DFT results

With MACE-MPA-0+D3(BJ) (machine-learned potential), we obtain for a sheet of As2Se3 (-1.2% uniaxial strain in its plane, at right angles to a shortest lattice vector) an elastic strain energy of 0.271 meV atom⁻¹ and a 2D uniaxial stress σ (positive in tension) of -0.200 N/m.
Calculations on tetragonal ordered HgTe₀.₆S₀.₄ (I4/mmm) with GGA-PBEsol yield an atomic volume of 24.8 A^3/atom.
With r²SCAN, we obtain for tetragonal intermetallic PtCoCuAl (P4mm) a density of states within about 0.2 eV of the Fermi energy of 0.620 states/eV per atom, a ⟨vF⟩ of 3.558 10⁵ m/s, a spin polarisation in the vicinity of the Fermi level of -39.12 % and a largest on-site spin moment of 1.399 Bohr magnetons.
Calculations on gray selenium with WC (remark: doubtful: it relaxed to a cell whose proportions differ from the given one's by over 8%) yield a lowest zone-center optical phonon frequency (negative if imaginary) of 128.5 cm⁻¹.
Calculations on monoclinic In₂Al₃BN₆ (Cm) with HSE06@PBE yield a theoretical min. direct gap of 2.732 eV.
With GGA-PBE, we obtain for monoclinic Ge₆SSe₂Te₃ (C2) (+1% (001) biaxial strain) an elastic strain energy of 0.708 meV atom⁻¹ and an average of the two in-plane principal stresses (tension taken as positive) of 0.557 GPa.
Calculations on tetragonal La₂FeAlO₆ (lanthanum iron aluminum oxide) (P4/mmm) (at 12 GPa) with CHGNet 0.3.0 (machine-learned potential) yield an atomic volume of 11.0 A^3/atom.
Calculations on Ti2Ta2Al5Ni (P4mm) with r²SCAN (remark: doubtful: it includes the strain energy of another functional's geometry) yield a heat of formation of -0.44 eV atom⁻¹.
With EAM (force field), we obtain for orthorhombic intermetallic PtAl₇ (Cmmm) an atomic volume of 15.8 A^3/atom.
With r²SCAN, we obtain for MoPd2NiGe2 (P-4m2) (-1.6% biaxial strain in the (100) plane) an atomic volume of 14.7 A^3/atom.
With GGA-PBEsol, we obtain for glaserite K₃NaS₂O₈ (at 2.5 GPa) (remark: without LO-TO splitting) an ω_max(Γ) of 1175 cm⁻¹.
Calculations on CuAu-I-type PtMn (at 10 GPa, starting from the P4/mmm structure) with GGA-PBEsol (remark: doubtful) yield a ΔH relative to the CsCl structure type of -16.51 meV atom⁻¹.
Calculations on monoclinic Zn₂BiNbN₄ (zinc bismuth niobium nitride) (Pm) with GGA-PBEsol yield a lowest zone-center optical phonon frequency (negative if imaginary) of 72.06 cm⁻¹.
With r²SCAN, we obtain for SnGeSiO6 (P2) a mass density of 3.375 g/cm3, an avg. NN distance rNN of 1.686 Å, a lattice parameter along the a axis of 5.344 Å, a lattice constant b of 5.994 Å, a lattice constant c of 5.495 Å and a conventional-cell β of 118.2 °.
Calculations on orthorhombic BVO (Cmmm) with revPBE yield a heat of formation of -1.49 eV atom⁻¹.
Calculations on rhombohedral ordered Sc₀.₅In₀.₅N (R-3m) with r²SCAN yield a conduction-band effective mass of 0.73 m_0.